Calculated properties

| Crystal | Space group | System | Functional | Remark | Result |
|---|---|---|---|---|---|
| cubic AsCMn3 | Pm-3m | - | PBEsol | not the ground state | density of states within about 0.2 eV of the Fermi level 0.908 states/eV per atom; spin polarisation near the Fermi level 17.92 %; largest spin moment on one atom 0.937 μB |
| trigonal ordered Ga0.5Al0.5P | P3m1 | at 6 GPa | GFN1-xTB (tight binding) | - | lowest optical phonon at the zone centre (negative if imaginary) 60.35 cm⁻¹ |
| W2MoO9 | Cmmm | -2.25% biaxial strain in the (001) plane, other dimensions held | LAK | - | calculated smallest direct gap 1.651 eV |
| Pb2SiN4 | Pm | - | PBEsol | - | calculated band gap 0.0 eV |